Calculated properties

Q: What does ωB97M-V/SMD//B3LYP-D4 give for HCl + Sc(OH)2(NHScF2(H2O))(H2O) = Sc(OH)2(NH2)(H2O) + ScF2Cl(H2O) (aqueous, left to right) (non-ionized species at 1 mol·L⁻¹ in pure water, solvent not modeled explicitly) (remark: checked against only a few measurements)?
A: The reaction Gibbs energy Δ_rG at 25 °C is -107.9 kJ mol⁻¹ and the electronic reaction energy ΔE is -99.0 kJ mol⁻¹.

Q: What does DLPNO-CCSD(T)/CBS//B3LYP-D4 plus ωB97M-V/SMD solvation give for HCl + Al(OH)2(OAlCl2(H2O))(H2O) = AlCl3(H2O) + Al(OH)3(H2O) (aqueous, left to right) (non-ionized species at 1 mol·L⁻¹ in pure water, solvent not modeled explicitly) (remark: checked against only a few measurements)?
A: The reaction Gibbs energy Δ_rG at 25 °C is 10.2 kJ mol⁻¹.

Q: What does PBE0-D3(BJ)/SMD//B3LYP-D4 give for the reaction in water from reactants SiF3(NHSiF3) and H3PO4 to products SiF3(NH2) and SiF3(OP(O)(OH)2) (non-ionized species at 1 mol·L⁻¹ in pure water, solvent not modeled explicitly) (remark: checked against only a few measurements)?
A: The reaction Gibbs energy Δ_rG at 25 °C is -26.3 kJ mol⁻¹.

Task: estimate the PBE0-D3(BJ)/SMD//B3LYP-D4 result for H2O2 + Ge(GeH3)2(OGeH3)2 → H2O + Ge(GeH3)(OGeH3)3 (in water) (non-ionized species at 1 mol·L⁻¹ in pure water, solvent not modeled explicitly) (remark: checked against only a few measurements).
Answer: reaction Gibbs energy Δ_rG at 25 °C -360.9 kJ mol⁻¹

Task: estimate the DLPNO-CCSD(T)/CBS//B3LYP-D4 plus ωB97M-V/SMD solvation result for H3PO4 + Se(GeH3)(GeH2OH) → P(O)(OH)2(OGeH2OH) + SeH(GeH3) (in water) (non-ionized species at 1 mol·L⁻¹ in pure water, solvent not modeled explicitly) (remark: checked against only a few measurements).
Answer: reaction Gibbs energy Δ_rG at 25 °C 12.7 kJ mol⁻¹

Q: What does LC-ωPBE-D3(BJ)/SMD//B3LYP-D4 give for the aqueous conversion of H3PO4 + Sn(OH)3(OSnF2(OH)) into SnF2(OH)(OP(O)(OH)2) + Sn(OH)4 (non-ionized species at 1 mol·L⁻¹ in pure water, solvent not modeled explicitly) (remark: checked against only a few measurements)?
A: The reaction Gibbs energy Δ_rG at 25 °C is -9.2 kJ mol⁻¹.

Q: What does DLPNO-CCSD(T)/CBS//B3LYP-D4 plus ωB97M-V/SMD solvation give for the aqueous-solution reaction CH3C(O)OOH + Si(OH)3(Si(GeH3)2(SiH3)) ⇌ CH3COOH + Si(OH)3(OSi(GeH3)2(SiH3)), read left to right (non-ionized species at 1 mol·L⁻¹ in pure water, solvent not modeled explicitly) (remark: checked against only a few measurements)?
A: The reaction Gibbs energy Δ_rG at 25 °C is -523.0 kJ mol⁻¹.

Q: What does r²SCAN-D4/SMD//B3LYP-D4 give for Si(NH2)3(OSiH3) + H2O2 → Si(NH2)3(OOH) + SiH3(OH) (in water) (non-ionized species at 1 mol·L⁻¹ in pure water, solvent not modeled explicitly) (remark: checked against only a few measurements)?
A: The reaction Gibbs energy Δ_rG at 25 °C is 17.5 kJ mol⁻¹.